According to rev-vdW-DF2, MoCl adsorbed on the Mo (321) facet (remark: some starts fell apart, so it may be short-lived) has a nearest-neighbour distance from adsorbate Mo to surface Mo of 2.39 Å, a closest Cl(ads)–Mo(surf) contact of 2.54 Å and an internal Mo-Cl bond length of the adsorbate of 2.60 Å.